DFT results

Calculations on cubic Sr2ZnOsO6 [Fm-3m, cubic] with PBEsol yield an average DOS within approximately ±0.2 eV of the Fermi level of 0.370 states/eV per atom, a spin polarisation near the Fermi level of 78.98 % and a max. atomic spin moment ms of 1.271 Bohr magnetons.

Calculations on In3AlAs4 [R3m] (-0.75% biaxial strain in the (0001) plane) with CHGNet 0.3.0+D3(BJ) (machine-learned potential) yield a strain energy of 0.254 meV/atom and a mean biaxial stress (tension positive) of -0.209 GPa.

Calculations on Na3BS3 [C2/c] (+4.5% shear strain between [001] and [010]) with LDA yield a calculated E_gap of 2.3 eV.

Calculations on hexagonal Sn3Sb4 [P6_3/m, hexagonal] with PBE+D3(BJ) yield a V/N of 28 Å^3/atom.

Calculations on cubic germanium(IV) bromide [P-43m, cubic] (+4.5% (001) biaxial strain, out-of-plane dimension fixed) with SevenNet-0+D3(BJ) (machine-learned potential) yield a strain energy of 4.525 meV/atom and a mean biaxial stress (tension positive) of 0.357 GPa.

Calculations on B2 ruthenium aluminide [Pm-3m, cubic] with PBE (remark: without LO-TO splitting) yield a highest optical phonon frequency at Γ of 308 cm⁻¹.

Calculations on monoclinic Ag2In3 [C2/m, monoclinic] with PBEsol yield a V/N of 21 Å^3/atom.

With r2SCAN, we obtain for tetragonal NiRu [P4/mmm, tetragonal] (using the NiFe cell parameters) a min. optical phonon freq. at Γ (imag. as negative) of 218.8 cm⁻¹.

Calculations on trigonal HgGe2SnTe5 [P3m1, trigonal] with r²SCAN+rVV10 (remark: doubtful: it includes the strain energy of another functional's geometry) yield a ΔEf of -0.1 eV atom⁻¹.

Calculations on ScGe2InTe5 [P3m1] (at 1 GPa) with rSCAN yield an average DOS within approximately ±0.2 eV of the Fermi level of 0.377 states/eV per atom.

With RPBE, we obtain for trigonal MoSiC2 [P3m1, trigonal] (remark: doubtful: it includes the strain energy of another functional's geometry) a ΔEf of 0.2 eV atom⁻¹.

Calculations on a sheet of Mo2S3Se with vdW-DF-cx yield a calculated Eg^dir of 1.714 eV.